First-principles data

dissociation of H3PO3 into HOPHO2 and H in the gas phase, parent molecule: phosphonic acid by B2GP-PLYP-D3(BJ)//ωB97X-D3(BJ) (remark: not checked against measurements) -> bond strength (BDE, 0 K) 4.84 eV
Pd(CO) → Pd + CO (gas phase) by CCSD(T)//ωB97X-D3(BJ) (remark: not checked against measurements) -> bond strength (BDE, 0 K) 1.87 eV
the gas-phase dissociation IrMeCl2 → IrMeCl + Cl by CCSD(T)//ωB97X-D3(BJ) (remark: not checked against measurements; a ground state's spin is unsure) -> bond strength (BDE, 0 K) 3.63 eV
gas-phase dissociation Sn(hmds) → Sn + hmds, hmds: bis(trimethylsilyl)amido by ωB97M-V//ωB97X-D3(BJ) (remark: not checked against measurements; an atom's spin-orbit lowering may be too small) -> bond strength (BDE, 0 K) 3.22 eV
dissociation of InFI2 into InFI and I in the gas phase by B2GP-PLYP-D3(BJ)//ωB97X-D3(BJ) (remark: not checked against measurements) -> bond strength (BDE, 0 K) 2.58 eV
Co(SiCl3) → Co + SiCl3 (gas phase) by r²SCAN-D4//ωB97X-D3(BJ) (remark: not checked against measurements) -> bond strength (BDE, 0 K) 2.57 eV
the gas-phase dissociation Cu(OH)(Me-amd) → Cu(Me-amd) + OH, Me-amd: N,N'-dimethylacetamidinato by PBE0-D3(BJ)//ωB97X-D3(BJ) (remark: not checked against measurements) -> bond strength (BDE, 0 K) 3.27 eV
gas-phase dissociation CH2OMe → HCHO + CH3, parent molecule: methoxymethyl radical by PBE0-D3(BJ)//ωB97X-D3(BJ) (remark: not checked against measurements) -> bond strength (BDE, 0 K) 0.51 eV
the gas-phase dissociation MnBr(CO)3 → MnBr(CO)2 + CO by B2GP-PLYP-D3(BJ)//ωB97X-D3(BJ) (remark: not checked against measurements; spin-contaminated) -> bond strength (BDE, 0 K) 1.76 eV
gas-phase dissociation GeCl(OMe) → Ge(OMe) + Cl by B2GP-PLYP-D3(BJ)//ωB97X-D3(BJ) (remark: not checked against measurements) -> bond strength (BDE, 0 K) 4.28 eV
dissociation of NbFCl3 into NbFCl2 and Cl in the gas phase by ωB97M-V//ωB97X-D3(BJ) (remark: not checked against measurements) -> bond strength (BDE, 0 K) 3.99 eV
loss of NiPr2 from SiCl2(NiPr2) to give SiCl2 in the gas phase by PBE0-D3(BJ)//ωB97X-D3(BJ) (remark: not checked against measurements) -> bond strength (BDE, 0 K) 2.25 eV
gas-phase dissociation Ir(hfac)(C2H4)2 → Ir(C2H4)2 + hfac, hfac: hexafluoroacetylacetonato by ωB97M-V//ωB97X-D3(BJ) (remark: not checked against measurements) -> bond strength (BDE, 0 K) 4.00 eV
gas-phase dissociation C6H5F → Ph + F, parent molecule: fluorobenzene by r²SCAN-D4//ωB97X-D3(BJ) (remark: not checked against measurements) -> bond strength (BDE, 0 K) 5.31 eV
dissociation of InCl2(OH) into InCl(OH) and Cl in the gas phase by CCSD(T)//ωB97X-D3(BJ) (remark: not checked against measurements) -> bond strength (BDE, 0 K) 3.73 eV
dissociation of WCl5(AsH3) into WCl4(AsH3) and Cl in the gas phase by B2GP-PLYP-D3(BJ)//ωB97X-D3(BJ) (remark: not checked against measurements) -> bond strength (BDE, 0 K) 2.77 eV